Computed values

gas-phase reaction ZrCl4(OMe2) → ZrCl4 + Me2O; ωB97M-V//PBE0-D3(BJ) (remark: not checked against measurements); enthalpy of bond dissociation at 298 K: 73.6 kJ mol⁻¹; reaction free energy at 298 K and 1 bar: 29 kJ mol⁻¹; reaction free energy at 500 K and 1 bar: -2 kJ mol⁻¹; reaction free energy at 700 K and 1 bar: -32 kJ mol⁻¹
gas-phase reaction PMe2Cl → PMe2 + Cl; PBE0-D3(BJ); enthalpy of bond dissociation at 298 K: 351.6 kJ mol⁻¹; reaction entropy at 298 K and 1 bar: 135 J/(mol K)
gas-phase reaction HfCl3(NEt2) → HfCl3 + NEt2; r2SCAN-D4//PBE0-D3(BJ) (remark: not checked against measurements); enthalpy of bond dissociation at 298 K: 379.5 kJ mol⁻¹
gas-phase reaction NbCl4(OH) → NbCl4 + OH; ωB97M(2)//PBE0-D3(BJ) (remark: not checked against measurements); enthalpy of bond dissociation at 298 K: 349.4 kJ mol⁻¹
gas-phase reaction In(allyl) → In + allyl; CCSD(T)//PBE0-D3(BJ) (remark: not checked against measurements; spin-orbit coupling is treated only roughly; the program warned about an electronic state); enthalpy of bond dissociation at 298 K: 185.7 kJ mol⁻¹
gas-phase reaction OsO → Os + O; r2SCAN-D4//PBE0-D3(BJ) (remark: not checked against measurements; spin-orbit coupling is treated only roughly; a ground state's spin is unsure); enthalpy of bond dissociation at 298 K: 546.9 kJ mol⁻¹
gas-phase reaction Li(OiPr) → Li + OiPr; PBE0-D3(BJ) (remark: not checked against measurements); enthalpy of bond dissociation at 298 K: 354.3 kJ mol⁻¹; reaction entropy at 298 K and 1 bar: 118 J/(mol K)
gas-phase reaction SnCp2 → SnCp + Cp; CCSD(T)//PBE0-D3(BJ) (remark: not checked against measurements); enthalpy of bond dissociation at 298 K: 277.7 kJ mol⁻¹
the gas-phase reaction AlH2(CF3) → AlH2 + CF3; ωB97M(2)//PBE0-D3(BJ) (remark: not checked against measurements); enthalpy of bond dissociation at 298 K: 336.5 kJ mol⁻¹
gas-phase reaction Be(NEt2)2 → Be(NEt2) + NEt2; r2SCAN-D4//PBE0-D3(BJ) (remark: not checked against measurements); enthalpy of bond dissociation at 298 K: 396.0 kJ mol⁻¹
gas-phase reaction ReO3(NH2) → ReO3 + NH2; CCSD(T)//PBE0-D3(BJ) (remark: not checked against measurements); enthalpy of bond dissociation at 298 K: 378.3 kJ mol⁻¹
gas-phase reaction MoO(OtBu)4 → MoO(OtBu)3 + OtBu; ωB97M-V//PBE0-D3(BJ) (remark: not checked against measurements); enthalpy of bond dissociation at 298 K: 233.4 kJ mol⁻¹; reaction free energy at 298 K and 1 bar: 167 kJ mol⁻¹; reaction free energy at 500 K and 1 bar: 121 kJ mol⁻¹; reaction free energy at 700 K and 1 bar: 76 kJ mol⁻¹